With r2SCAN+rVV10, we obtain for a gain peak (mostly the Si-O stretch of O bonded to Hf and Si) in the infrared difference spectrum (after less before, reacting groups only, field normal to the surface, 20 cm-1 line width) of the step O-H* + HfCp(NMe2)3 → O-Hf(C5H5)(NMe2)2* + HNMe2 on α-cristobalite SiO2(101) with 4.9 single silanols per nm² (1.6 nm² cell) (remark: not checked against measurements; the product may have lower forms) an infrared intensity gained (per cell, as that of one line of the same height) of 380 km/mol.